First-principles data

| compound | space group | method | remark | energy of mixing from KBO2 and LiBO2 in the I-42d structure [meV/atom] |
|---|---|---|---|---|
| KLiB2O4 | I-4 | r2SCAN | doubtful: the cell and its end members may not have kept one structure | 169.9 |